Crystal & Case & Method & Remark & Result \\
\hline
(211) twin boundary of C11b WSi2 with an interstitial F atom & solute concentration at the boundary of 1 atom/0.85 nm² & RPBE & not checked against measurements & segregation energy of the most favorable segregation site, with respect to an interstitial site in bulk WSi2 (negative for binding) -2.98 eV \\
Ru(CH3CH)Cp(CO)2 adsorbed on Ru(0001) & - & rev-vdW-DF2 & some starts fell apart, so it may be short-lived & net adsorbate charge (Bader partitioning of the electron density) -1.15 e; ΔΦ_ads at an area of 1.59 nm² per adsorbate -1.09 eV; maximum harmonic vibrational wavenumber of the adsorbate 3170 cm^-1 \\
protolytic elimination of CH4 from Al(CH3)3 + CH3OH to form Al(CH3O)(CH3)2 in the gas phase & - & CCSD(T)//ωB97X-D3(BJ) & the same calculation in ωB97M-V missed its lab check on activation energies & enthalpic barrier at 298 K from infinitely separated reactants along the singlet reaction path -19.8 kJ/mol \\
the gas-phase dissociative ionization e⁻ + InMe2Br → InMeBr + CH3⁺ + 2 e⁻ & - & ωB97M-V//ωB97X-D3(BJ) & not checked against measurements & reaction threshold energy from thermochemistry at 0 K 12.42 eV \\
Ca-doped Al0.67Sc0.33N in the planar-constrained layered hexagonal phase (12.5% cation substitution, compensating vacancies at 4.17% of N sites) & fully relaxed Al26Sc16Ca6N46 supercell, one special quasi-random structure & HSE06 on r2SCAN+rVV10 geometries & not checked against measurements & energy relative to the wurtzite-type (B4) structure 44.4 meV per formula unit \\
amorphous phase of In-Ga-Zn-O with 1:1:4 cation stoichiometry & Ga atom (bonded to 4 O; 3.97 Å from the defect) (the lower in coupling of 2 such) at an O vacancy holding one H (charge -1; as H on metal; the missing O was bonded to 4 Zn; nearest metals Zn at 1.5 Å, Zn at 1.7 Å, In at 2.1 Å, Zn at 2.7 Å and Zn at 3.3 Å) & LAK on r2SCAN geometries & such values missed their lab check; a learned potential made the glass; it may ionize in a larger cell; metals trap two of the electrons, and in HSE06 such forms are almost never as stable as charge +1 & C_Q(⁷¹Ga) 8.9 MHz \\
YF3 (010) & reaction Y(NMe2)* + F* + Ga(NMe2)3(g) → Y(NMe2)2* + GaF(NMe2)2(g) at a top Y atom (originally bonded to 8 F), periodic surface cell, 1.66 nm² in area & r2SCAN+rVV10 & not checked against measurements; a state may be metastable & ΔE_rxn for the ligand-uptake step 0.79 eV \\
isolated neutral N–Si atom pair & different orbitals for different spins, lowest state found & scalar-relativistic r2SCAN & - & expectation value of S² at a separation of 0.9 Å 0.76; expectation value of S² at a separation of 1 Å 0.76; expectation value of S² at a separation of 1.1 Å 0.76; expectation value of S² at a separation of 1.2 Å 0.76; expectation value of S² at a separation of 1.3 Å 0.76; expectation value of S² at a separation of 1.4 Å 0.77 \\